DFT-r2SCAN run on hexagonal Ni₃Sn, Lu_{Sn}, 1 in 6 finished: substitution energy E_sub = -0.5 eV